Computed values

Task: estimate the ωB97X-D3(BJ) result for vapor-phase SiHCl insertion into a bond of HfF4 producing Hf(SiHClF)F3.
Answer: Hf–F bond distance (reacting bond, first reactant) 1.90 Å, MBO of the reacting Hf–F bond in reactant 1 0.98 and q_Hirshfeld(Hf) in the first reactant 1.07 e